1. C-type scandia, Zr_{Sc}-Al_{Sc} pair, charge state -1, on the Sc site with 6 O neighbors at 2.12 Å and the Sc site with 6 O neighbors at 2.08–2.16 Å: DFT (r2SCAN) (remark: such values missed their lab check) initial-state O 1s binding-energy shift from the perfect crystal (one atom 3.3 Å from the defect's centre, the lower in value of 2 sorts there) -0.31 eV, initial-state O 1s binding-energy shift from the perfect crystal (one atom 3.3 Å from the defect's centre, the higher in value of 2 sorts there) -0.24 eV, initial-state O 1s binding-energy shift from the perfect crystal (one atom 3.7 Å from the defect's centre) -0.14 eV, initial-state O 1s binding-energy shift from the perfect crystal (one atom 4.2 Å from the defect's centre) -0.40 eV, initial-state O 1s binding-energy shift from the perfect crystal (one atom 4.7 Å from the defect's centre) -0.40 eV